Calculated properties

Q: What does r²SCAN+U give for rhombohedral Na2AgPuI6 (sodium silver plutonium iodide) in R3?
A: The net magnetic moment μ is 0.50 μB per atom.

Q: What does r²SCAN+rVV10 give for triclinic C15H15FN2O3 in P-1?
A: The volume is 9.0 Å³/atom.